Crystal  System  Method  Remark  Result
boron interstitial in the subsurface region of C54-TiSi₂(111) (Si-terminated)  axes a < b < c, 1.5 B atoms/nm², most stable site 2.15 to 4.3 Å deep  rev-vdW-DF2  the clean surface is partly reconstructed  maximum displacement of the host atoms 0.37 angstrom; host-lattice strain energy 1.21 eV
interstitial F in the subsurface of Si-terminated tetragonal MoSi₂(112)  4 F adatoms per cell (4.8 nm⁻²), the most weakly bound one moved to its preferred subsurface site no deeper than 2.15 Å while the rest remain adsorbed  rev-vdW-DF2  a host atom moved far off its site  greatest distance moved by a host atom under the combined influence of the cell's F atoms 1.32 angstrom; host-lattice strain energy per cell due to all F atoms 1.99 eV